Simulation summary

- HfSnO4 [P2/m]: r²SCAN average volume per atom 12.3 A^3/atom
- V2Mo2O11 [C2]: r2SCAN+rVV10 net magnetic moment μ 0.00 μ_B/atom
- LiMgMnIn12Ga2As16 [Fmm2], (010) surface: r²SCAN (remark: on the InAs side of (010), O next to In, H to As) dissociative adsorption barrier of gas-phase H2O (r2SCAN) 0.26 eV, H2O dissociation TS energy (r2SCAN) 0.26 eV, r²SCAN co-adsorption energy of adjacent H2O fragments 0.14 eV
- Al2BiSb [I-42d]: r2SCAN+rVV10 computed band gap 1.10 eV
- K2Zn6O7 [P4_2/mnm]: r2SCAN+rVV10 calculated density 5.04 g/cm3, energy above the convex hull of competing phases 2 meV per atom, cohesive energy per atom 3.76 eV atom⁻¹
- YBi11W4Te4O42 [P1]: r2SCAN+U (remark: the crystal is unstable) reaction energy for O2 evolution 0.80 eV per molecule
- barium cuprate [P4_2/mmc]: r2SCAN+U calculated density 6.40 g/cm3, energy above the convex hull of competing phases 29 meV per atom
- NaDyPd6O8 [Pm-3]: HSE06 (remark: 4f levels left out) computed smallest direct gap 0.47 eV
- Mo13N24 [C2/m]: r2SCAN+rVV10 calculated density 7.30 g/cm3, energy above the convex hull of competing phases 7 meV per atom, cohesive energy per atom 5.72 eV atom⁻¹, electronic density of states at the Fermi level N(EF) 0.02 per eV per atom
- K2Li4SrGe24P24 [P4/m]: r²SCAN average volume per atom 23.0 A^3/atom
- La4Zn3O9 [Pnma]: r²SCAN heat of formation -2.86 eV atom⁻¹
- LuBiO4 [P2/c]: HSE06 with spin-orbit coupling computed band gap 2.06 eV
- KBe4P3 [P4/mmm]: r²SCAN heat of formation -0.47 eV atom⁻¹
- NaReN2 [P6_3/mmc]: r²SCAN average volume per atom 10.4 A^3/atom
- Hf3GeN [Cmcm], (130) surface: RPBE RPBE adsorption energy of CO -1.92 eV
- Ni2ZnAl [Fm-3m], (331) surface, no spin: r²SCAN workfunction 4.65 eV
- Hf15MoGe16 [Cm], dilute Mo impurity: r²SCAN dopant heat of solution ΔH_sol 0.87 eV, E_sol(dopant) at the solubility limit 1.68 eV, solute misfit volume ΔV -5.2 Å^3, binding energy of the impurity-vacancy pair 0.46 eV
- Na8Mg9Al6SiP16 [Cm]: r²SCAN net magnetic moment μ 0.00 μ_B/atom
- Be3Se2S [Cmc2_1], substitutional P on the Se site: the study of a defect (r2SCAN+rVV10, along one configuration coordinate) FWHM of the defect emission band at 300 K 0.44 eV, defect electron-phonon coupling strength (Huang-Rhys S) 7.7
- La2Ta2O7Cl2 [P4_2/m]: PBEsol average volume per atom 15.9 A^3/atom
- AlMo3Si2ON8H3 [Cm], (010) surface: r2SCAN+D4 ionisation energy 4.78 eV
- ZnBe3Se4 [Pmn2_1], substitutional As on the Se site: the study of a defect (r2SCAN, along one configuration coordinate) room-temperature linewidth of the acceptor emission band 0.37 eV, defect electron-phonon coupling strength (Huang-Rhys S) 8.3
- Ra3Sn2Te6 [R-3c], compare: mixture: LDA against the same mixture relaxed again ΔE_LDA vs. competing-phase mixture 71 meV per atom
- CsNi12AlTi2O18 [C2/m]: r2SCAN+U computed band gap 2.77 eV
- CsCuS4 [P212121]: HSE06 computed smallest direct gap 2.89 eV, computed energy gap including spin-orbit interaction 2.85 eV
- LiCa3AlAs2S2 [R3m]: r2SCAN+rVV10 G 43 GPa, modulus of elasticity 104 GPa
- sodium hexahydroxogermanate [R-3]: HSE06 computed smallest direct gap 6.27 eV
- Sc5O2 [C2/c]: r²SCAN bulk modulus 102 GPa
- TiVO4 [Pca2_1]: r²SCAN calculated density 4.44 g/cm3, energy above the convex hull of competing phases 50 meV per atom, cohesive energy per atom 6.39 eV atom⁻¹
- ThB2O5 [P2_1/c]: HSE06 computed smallest direct gap 6.69 eV, computed energy gap including spin-orbit interaction 6.65 eV, calculated density 6.90 g/cm3, energy above the convex hull of competing phases 25 meV per atom [expt.: ThB2O5 (monoclinic, C2/m): density = 5.53 g/cm³]
- Y5Ir2O12 [C2/m]: r²SCAN computed smallest direct gap 0.27 eV
- Mg2Mo3O8 [P63mc], (10-12) surface: r2SCAN+U+rVV10 (remark: may be polar) surface energy 1.72 J m-2